| Compound | Space group | Functional | Result |
|---|---|---|---|
| Y5Rh2Te2 | Cmce, No. 64 | r2SCAN+rVV10 | ρλ along the worst axis 100 ×10⁻¹⁶ Ω m²; current spin polarization 17 % |
| HfIrPdZn | I-4m2, No. 119 | r²SCAN | ρλ along the worst axis 48.5 ×10⁻¹⁶ Ω m² |
| WNi5Ir4 | P-1, No. 2 | r²SCAN | ρλ along the worst axis 14.3 ×10⁻¹⁶ Ω m²; current spin polarization -15 % |
| YSc2CuAl3Ge2 | Amm2, No. 38 | r²SCAN | ρλ along the worst axis 27.0 ×10⁻¹⁶ Ω m² |
| ScMgNb | P4/nmm, No. 129 | r²SCAN | ρλ along the worst axis 37.0 ×10⁻¹⁶ Ω m² |
| PdPtSb | P4/nmm, No. 129 | r²SCAN | ρλ along the worst axis 11.4 ×10⁻¹⁶ Ω m² |
| La2Co3RuSi4 | P-4m2 | r²SCAN | ρλ along the worst axis 18.2 ×10⁻¹⁶ Ω m²; current spin polarization 19 % |
| BaAg4As3 | P4/mmm | r²SCAN | ρλ along the worst axis 28.3 ×10⁻¹⁶ Ω m² |
| MgAl | P4/mmm, No. 123 | r²SCAN | ρλ along the worst axis 8.28 ×10⁻¹⁶ Ω m² |
| Sr2MnPt4Ge3 | P-4m2, No. 115 | r²SCAN | ρλ along the worst axis 90.9 ×10⁻¹⁶ Ω m² |
| Pd2Zn | P2/m | r²SCAN | ρλ along the worst axis 17.6 ×10⁻¹⁶ Ω m² |
| La3Ag6In5 | Immm, No. 71 | r²SCAN | ρλ along the worst axis 25.8 ×10⁻¹⁶ Ω m² |
| BaTl2 | P6_3/mmc, No. 194 | r²SCAN | ρλ along the worst axis 162 ×10⁻¹⁶ Ω m² |
| Ta2V4W5 | P-1 | r²SCAN | ρλ along the worst axis 9.34 ×10⁻¹⁶ Ω m² |
| CaYAu2 | P4/mmm, No. 123 | r²SCAN | ρλ along the worst axis 10.3 ×10⁻¹⁶ Ω m² |
| MnTi2Te6 | C2/m, No. 12 | r2SCAN+rVV10 | ρλ along the worst axis 50.6 ×10⁻¹⁶ Ω m²; current spin polarization 3 % |
| CaYPd5Si2 | P4/mmm, No. 123 | r²SCAN | ρλ along the worst axis 16.7 ×10⁻¹⁶ Ω m² |
| Ni7InSb2 | I4/mmm, No. 139 | r²SCAN | ρλ along the worst axis 16.0 ×10⁻¹⁶ Ω m² |
| MnTaS4 | Pmn2_1, No. 31 | r2SCAN+rVV10 | ρλ along the worst axis 822 ×10⁻¹⁶ Ω m²; current spin polarization -18 % |
| SrMgRh | Pnma, No. 62 | r²SCAN | ρλ along the worst axis 28.7 ×10⁻¹⁶ Ω m² |
| NiRuRh2 | Pmmm, No. 47 | r²SCAN | ρλ along the worst axis 8.36 ×10⁻¹⁶ Ω m² |
| Sc4Ir3Pd | P4/mmm, No. 123 | r²SCAN | ρλ along the worst axis 31.6 ×10⁻¹⁶ Ω m² |
| BaPd4In6 | I-42m, No. 121 | r²SCAN | ρλ along the worst axis 24.1 ×10⁻¹⁶ Ω m² |
| K3Y2HfS6 | C2/m, No. 12 | r²SCAN | ρλ along the worst axis 95.2 ×10⁻¹⁶ Ω m² |
| SmRhGe | Pnma, No. 62 | r²SCAN | ρλ along the worst axis 25.5 ×10⁻¹⁶ Ω m² |
| Pu2F5 | Ibam, No. 72 | r2SCAN+U | ρλ along the worst axis 97.6 ×10⁻¹⁶ Ω m² |
| La2Zn5In3 | Ibam, No. 72 | r²SCAN | ρλ along the worst axis 24.1 ×10⁻¹⁶ Ω m² |
| CuNbS3 | Cmcm | r²SCAN | ρλ along the worst axis 187 ×10⁻¹⁶ Ω m² |
| Zr2SiAs3 | P-4m2, No. 115 | r²SCAN | ρλ along the worst axis 90.0 ×10⁻¹⁶ Ω m² |
| Sc8As4S3 | C2/m, No. 12 | r²SCAN | ρλ along the worst axis 27.0 ×10⁻¹⁶ Ω m² |
| NbIrZn2 | Pmmn, No. 59 | r²SCAN | ρλ along the worst axis 31.2 ×10⁻¹⁶ Ω m² |
| VGaAsO | P4/nmm, No. 129 | r²SCAN | ρλ along the worst axis 286 ×10⁻¹⁶ Ω m² |